Calculated properties

With r2SCAN+rVV10//rev-vdW-DF2, we obtain for the surface reaction cyclo[CH(SiH2)CHCHCHCH](ads) → Cp(ads) + SiH2(ads) on tetragonal MoSi2(112) with Si termination (remark: not checked against measurements; the surface itself rearranges) a reaction energy for separately adsorbed reactants and products of 0.28 eV.

Calculations on P on Si's site next to interstitial H in 4H-SiC (space group P63mc) (on the hexagonal site of Si, net spin 1 μB at charge +1 and 0 μB at charge 0, in a metastable form at charge +1) with r2SCAN + one-dimensional multiphonon theory with HSE06 coupling (remark: one charge is never the lowest (negative U); the carrier changes its orbital on the way; other routes probably dominate; such values missed their lab check badly, and real capture can be far faster) yield a direct MPE electron capture cross section at 300 K (initial charge +1) of 1.1e-21 cm².

With rev-vdW-DF2, we obtain for the reaction CH3C(CH3)OH* → CH3C(CH2)OH* + H* on Co(0001) (remark: not checked against measurements) a reaction energy for separately adsorbed reactants and products of -0.58 eV.

Calculations on an In atom (bonded to 5 O and 1 H; to 5 O without the defect; 1.98 Å from the defect) at an O vacancy holding one H (charge +1; as H on metal; the missing O was bonded to 4 In; nearest metals In at 2.2 Å, In at 2.3 Å, In at 2.5 Å, In at 2.7 Å and Zn at 2.9 Å) in a-InZnO (In:Zn = 5:1) with LAK on r2SCAN geometries (remark: such values missed their lab check, which had only other elements; a learned potential made the glass; the sign means little, as η is near 1) yield a ¹¹⁵In NMR quadrupolar coupling parameter C_Q of 225 MHz.

With CCSD(T)//ωB97X-D3(BJ), we obtain for the gas-phase dissociative electron attachment e⁻ + Hdmae → (CH3)2NCH2CH2 + OH⁻ (parent molecule: 2-dimethylaminoethanol) (remark: not checked against measurements) a thermochemical threshold at 0 K of 2.28 eV.

Calculations on the gas-phase dissociative ionization e⁻ + AlH(OiPr) → Al(OiPr) + H⁺ + 2 e⁻ with r2SCAN-D4//ωB97X-D3(BJ) (remark: not checked against measurements) yield a thermochemical threshold at 0 K of 15.27 eV.

With HSE06 on r2SCAN geometries, we obtain for an In atom (bonded to 5 O; 3.07 Å from the defect) at interstitial H (charge +1; as a hydroxyl; nearest metals Zn at 2.5 Å, In at 2.7 Å, Ga at 2.8 Å, Ga at 3.0 Å and In at 3.1 Å) in amorphous mixed oxide of indium, gallium and zinc in the atomic proportions 3:1:2 (remark: such values missed their lab check, which had only other elements; a learned potential made the glass; the structure isn't a minimum in HSE06) a ¹¹⁵In NMR quadrupolar coupling parameter C_Q of 257 MHz.

Calculations on an F atom (bonded to Si of the surface) of reacted CF3 (split into CF2 (on Co and Si) and F (on Si)) on clean CoSi2(111) surface with Si–Co–Si trilayer termination (coverage 0.91 × 10¹⁴ cm⁻²) with r2SCAN+rVV10 (remark: other products may be lower) yield a F(adsorbate)-Si(surface) bond distance of 1.60 Å and a height h above the top non-H atom of the adsorbate-free slab of 1.5 Å.

Calculations on the interface between two C11b WSi2(110) slabs with an interlayer of 7.1 C atoms per nm² (written bottom/top, parallel close-packed rows) with LAK + Landauer transport (remark: the same calculation in r2SCAN missed its lab check on sharp joins of pure metals; an idealized interface; sensitive to the cell, as the crystal has few channels; a lower structure may exist) yield a Sharvin-corrected specific resistance of 7.27 fΩ m², an average reflection probability R of 48.4 % and a Landauer conductance per unit cross-sectional area of 0.06658 ×10¹⁵ S/m².

Calculations on Si at the Σ3 (111)[1-10] symmetric tilt grain boundary in fcc Rh (one solute atom per 0.75 nm²) with r²SCAN (remark: this method missed its lab check) yield an E_seg at the most favorable segregation site, relative to a substitutional site in bulk Rh (negative if bound) of -0.07 eV.

Calculations on BF3 on unpassivated Cu2O(111) (non-dissociative adsorption, θ = 0.81 nm⁻²) with rev-vdW-DF2//r2SCAN+rVV10 (remark: not checked against measurements) yield an Ead (negative values indicate attraction to the surface) of -1.01 eV.

Calculations on rutile TiO2 codoped with 4 In_Ti and 4 Sb_Ti per 8 f.u. (lowest arrangement found, stress-free, space group P-421m, the ideal rutile cell's axes a ≤ b, single domain at 0 K and fixed strain) with GGA-PBEsol (remark: the same calculation in r2SCAN+rVV10 missed its lab check; the gap is narrow, which makes responses unsure; undoped rutile TiO2 comes out much too soft) yield a large-signal εr (E ∥ b, ±1 MV/cm) of 15.0, a P(1 MV/cm) − P(0) along b of 1.24 μC/cm² and a b-axis energy storage density (ESD) at 1 MV/cm of 0.62 J/cm³.

With RPBE//rev-vdW-DF2, we obtain for the reaction AlH2(N(CH3)2)* → AlH(N(CH3)2)* + H* on W(110) a forward activation barrier from the adsorbed reactant of 0.05 eV and a transition-state energy relative to the gas-phase reactant of -2.21 eV.

With ωB97M-V/C-PCM//B3LYP-D4, we obtain for the aqueous Si(SiH3)2F-H + OH⁻ reaction (Si-H cleavage, Si cluster model) (microsolvated by 3 extra waters, 1 mol/L etchant, associative route) (remark: this method missed its lab check; in ωB97M-V/SMD it lies below a neighboring minimum, so is no barrier from that side) a G(TS1) − ΣG(isolated reactants) at 25 °C (Si–O bond formation and 2 H transfers) of 29.8 kJ/mol.

With RPBE//rev-vdW-DF2, we obtain for Ru(dmpd)2 adsorbed on Ru(0001) (dmpd: 2,4-dimethylpentadienyl) (remark: the same calculation in rev-vdW-DF2 missed its lab check) an adsorption energy, with more negative values meaning stronger binding of 0.91 eV and a formation energy, ΔE_form, using solid Ru, CH4 gas and H2 gas as references of 17.15 eV.

With transition-state theory on optB88-vdW//r2SCAN+rVV10, we obtain for the reaction O-[C4H12NSi]* + HfCp2Me2 → O-Hf(C5H5)2Me* + [C4H12NSi]Me (HfCp2Me2 = bis(cyclopentadienyl)dimethylhafnium) at a full inhibitor layer of bis(dimethylamino)dimethylsilane (bound by SiMe2(NMe2)2 + H* → SiC4H12N* + C2H7N; 1.7 per nm²) on a-HfO2 (6.7 OH/nm²) (A = 1.19 nm², P = 10 Pa) (remark: not checked against measurements; a higher saddle may lie on the way; from a constrained structure, not a true saddle; one patch of a glass that a learned potential made; with estimated vibrations) a log10[k(250 °C)/s⁻¹] for the adsorbed precursor state reacting of -21.1.

Calculations on the reaction MoO(HCl)(NH)Cl* → MoO(NH)Cl* + HCl* on Mo/N-terminated β-Mo2N(001) with harmonic transition-state theory on optB88-vdW//rev-vdW-DF2 (remark: the same calculation in rev-vdW-DF2 missed its lab check on barriers) yield a lg(k_fwd/s⁻¹) at 200 °C of 11.5, a lg(k_fwd/s⁻¹) at 300 °C of 11.8, a lg(k_fwd/s⁻¹) at 400 °C of 12.0 and a log10 of the reverse rate constant in s⁻¹ at 300 °C, per site at unit coverages of 10.5.

Calculations on hydrogen substituting for phosphorus in zinc-blende aluminum phosphide (space group #216) (under the most favourable growth conditions for the dopant, Δμ_H = -0.71 eV and Δμ_P = -1.49 eV relative to the elemental phases) with r2SCAN with HSE06 band edges (remark: not checked against measurements) yield a defect formation energy of the +2 charge state for EF at the valence band edge of 0.82 eV, a defect formation energy of the +1 charge state for EF at the valence band edge of 2.09 eV, a defect formation energy of the 0 charge state for EF at the valence band edge of 3.28 eV, a defect formation energy of the -1 charge state for EF at the valence band edge of 5.51 eV, a defect formation energy of the -2 charge state for EF at the valence band edge of 8.28 eV and a formation energy ΔEf with the Fermi level at the center of the bandgap of 3.11 eV.

Calculations on the gas-phase dissociative electron attachment e⁻ + TaHF4 → TaHF3⁻ + F with B2GP-PLYP-D3(BJ)//ωB97X-D3(BJ) (remark: not checked against measurements) yield a thermochemical threshold at 0 K of 4.86 eV.

Calculations on a Zn atom (bonded to 4 O at 1.92 to 2.04 Å) in amorphous mixed oxide of indium, gallium and zinc in the atomic proportions 1:3:2 (pristine, quenched model 7) with LAK on r2SCAN geometries (remark: such values missed their lab check; a learned potential made the glass) yield a C_Q(⁶⁷Zn) of 18.9 MHz.

With HISS, we obtain for a Ge DB backed by three Ge atoms near the Ge(001)/Al2O3 interface (0.7 Å into the Ge from interface 1, the upper (001) face of Ge against Al2O3, total charge +1, reaction: Ge-H + H on an anion → bare Ge + H2) (remark: one path at one site in one model; an end point may not be fully relaxed; the reactants have a lower arrangement; not checked against measurements) a forward reaction barrier of 2.53 eV.

With r²SCAN, we obtain for Ru-site S at the commensurate RuAl(110)/3C-SiC(111) heterointerface, Si-terminated on the SiC side (one solute per 1.64 nm² of interface, lattice-matched at 13:20 surface cells with a 16.1° twist, mismatch strain of 0.8% and -1.3% taken up by SiC) (remark: this method missed its lab check; an idealized interface, with no sites tried inside the SiC; the host has moments that may be an artifact; includes a transfer of charge that parted faces wouldn't have) a Rice-Wang change in cleavage work per impurity atom (negative when embrittling), impurity left on the SiC side of the cleaved interface of -2.32 eV and a change in work of separation per unit area, solute on the SiC fracture surface of -0.23 J m-2.

With r²SCAN, we obtain for tetragonal Be12Mo (space group #139) (r2SCAN-optimized geometry) a vF (Fermi-surface average) of 7.36 ×10⁵ m/s.

Calculations on an O atom (bonded to 2 Ga and 1 Zn; 2.82 Å from the defect) at an O vacancy holding one H (charge +1; as H on metal; the missing O was bonded to 3 Ga; nearest metals Ga at 1.8 Å, Ga at 2.0 Å, Ga at 2.3 Å, Ga at 3.3 Å and Zn at 3.4 Å) in a-GaZnO (Ga:Zn = 2:1) with r²SCAN (remark: such values missed their lab check; a learned potential made the glass) yield a NQCC C_Q for ¹⁷O of 5.91 MHz and an electric-field-gradient (EFG) asymmetry η of 0.60.

With rev-vdW-DF2, we obtain for C2H4(ads) → 2 CH2(ads) on RuAl(100) with Al termination (remark: this method missed its lab check) a forward activation barrier from the adsorbed reactant of 2.17 eV and a transition-state energy relative to the gas-phase reactant of 1.23 eV.

With r2SCAN+rVV10, we obtain for wurtzite-type ZnO with beryllium substituted on 25% of the cation sites ((0001) thin film under 0% biaxial strain, one quasirandom Zn36Be12O48 supercell) a cell volume divided by the number of cation sites of 20.55 Å³, a c/a axial ratio of 1.611, an internal parameter u averaged over the cell of 0.3802 and a (σxx + σyy)/2 with z along the plane normal, tensile positive of 0.0 GPa.

Calculations on the Σ11 (441)/(-2-25)[1-10] asymmetric tilt grain boundary in CsCl-type IrAl with LAK + Landauer transport (remark: the same calculation in r2SCAN missed its lab check on pure metals' clean boundaries; may not be converged) yield a Sharvin-corrected specific resistance of 14.7 fΩ m², a mean reflection coefficient for electrons arriving from the (441) grain of 80.5 %, a mean reflection coefficient for electrons arriving from the (-2-25) grain of 80.6 % and a Landauer conductance per unit cross-sectional area of 0.05492 ×10¹⁵ S/m².

With HSE, we obtain for a vacancy of O in α-quartz SiO2 (space group P3221) (in its lowest form at each charge) (remark: not checked against measurements) a ΔE^f (q = +2, EF = Ev, hydrostatic, ΔV/V0 = -1.5%) of -10 meV, a ΔE^f (q = +2, EF = Ev, hydrostatic, ΔV/V0 = +1.5%) of 13 meV, an E_form(ε_biax = -2%) − E_form(ε_biax = 0), (001) plane, q = +2, EF = EV of -55 meV, an E_form(ε_biax = +2%) − E_form(ε_biax = 0), (001) plane, q = +2, EF = EV of 53 meV, a formation energy at -1% strain under [100] uniaxial stress relative to the unstrained crystal, charge state +2, energetically most favourable orientation, Fermi level at the valence band maximum of -30 meV and a formation energy at +1% strain under [100] uniaxial stress relative to the unstrained crystal, charge state +2, energetically most favourable orientation, Fermi level at the valence band maximum of 13 meV.

Calculations on an isolated pair of neutral F and Bi atoms (lowest electronic state found, relative to the separate atoms) with scalar-relativistic Hartree-Fock (remark: not checked against measurements; lacks spin-orbit coupling, which matters here) yield an E_int at R = 1.5 Å of 5.298 eV, an E_int at R = 1.6 Å of 1.839 eV and an E_int at R = 1.8 Å of -1.228 eV.

Calculations on one impact of a neutral 25 eV Ar atom on Si(100)-(2×1) surface with all dimers doubly occupied by Cl (one per dimer atom) (incident along the normal, on a line that passes 0.51 Å from Cl 1.9 Å above the top and 0.27 Å from Si at the top, slab at 0 K, depths below the host's highest atom, negative above it) with r2SCAN molecular dynamics (remark: one trajectory, not a mean) yield an E_kin of the projectile at 1.2 fs of 25.01 eV, an E_kin of the projectile at 7.1 fs of 24.93 eV, an E_kin of the projectile at 13.1 fs of 23.87 eV, an E_kin of the projectile at 19.4 fs of 17.39 eV, an E_kin of the projectile at 24.1 fs of 8.49 eV and an E_kin of the projectile at 29.8 fs of 3.26 eV.

With rev-vdW-DF2, we obtain for the decomposition of surface-bound CH3CN to surface-bound CH2CN and hydrogen adatom on Mo(110) (remark: this method missed its lab check) a forward activation barrier from the adsorbed reactant of 0.92 eV and a transition-state energy relative to the gas-phase reactant of -2.30 eV.

Calculations on normal Si-O bond near the interface of a-SiO2 on a-InGaZnO4 (0.4 Å into the amorphous InGaZnO4 from interface 1, total charge 0, reaction: Si-O + H2 → Si-H + H-O) with r2SCAN + transition-state theory with a kT/h prefactor (remark: one path at one site in one model; not checked against measurements) yield a log10 kf (kf in s⁻¹, ZPE-corrected) at 125 °C of -8.9, a log10 kf (kf in s⁻¹, ZPE-corrected) at 400 °C of 0.2, a common logarithm of the zero-point-corrected back-reaction rate in s⁻¹ at 125 °C of -8.5 and a common logarithm of the zero-point-corrected back-reaction rate in s⁻¹ at 400 °C of 0.5.